Computed values

AM05 run on aluminum niobate [F4̄3m, cubic], substitutional P on the O site, 1 in 16 (remark: doubtful: differences from other cells or methods may come from unequal k-meshes, smearings or other settings) finished: maximum atom-resolved spin moment = 0.373 Bohr magnetons